Computed values

r2SCAN gives Sr$_{2}$CaPt$_{4}$Ga$_{3}$ in P$\bar{4}$m2 an unscreened plasma frequency of 3.95 eV, an rms electron group velocity at E$_{F}$ of 5.10 ×10⁵ m/s, a figure of merit ρ$_{0λ}$ of 17.1 ×10⁻¹⁶ Ω m², a smallest principal plasma frequency of 3.44 eV, a maximum plasma frequency of 4.19 eV and a ρλ product along the best axis of 14.7 ×10⁻¹⁶ Ω m².
r2SCAN predicts that CaRh$_{3}$GaGe in P$\bar{6}$m2 has an unscreened plasma frequency of 5.56 eV, an rms electron group velocity at E$_{F}$ of 6.83 ×10⁵ m/s, a figure of merit ρ$_{0λ}$ of 11.9 ×10⁻¹⁶ Ω m², a smallest principal plasma frequency of 3.03 eV, a maximum plasma frequency of 8.62 eV and a ρλ product along the best axis of 5.30 ×10⁻¹⁶ Ω m².
r2SCAN predicts that SrCaPd in P2$_{1}$/c has an unscreened plasma frequency of 2.57 eV, an rms electron group velocity at E$_{F}$ of 4.07 ×10⁵ m/s, a figure of merit ρ$_{0λ}$ of 32.7 ×10⁻¹⁶ Ω m², a smallest principal plasma frequency of 2.45 eV, a maximum plasma frequency of 2.66 eV and a ρλ product along the best axis of 30.4 ×10⁻¹⁶ Ω m².
r2SCAN gives SrCaGaSi in Amm2 an unscreened plasma frequency of 2.38 eV, an rms electron group velocity at E$_{F}$ of 4.39 ×10⁵ m/s, a figure of merit ρ$_{0λ}$ of 39.4 ×10⁻¹⁶ Ω m², a smallest principal plasma frequency of 1.06 eV, a maximum plasma frequency of 3.58 eV and a ρλ product along the best axis of 17.8 ×10⁻¹⁶ Ω m².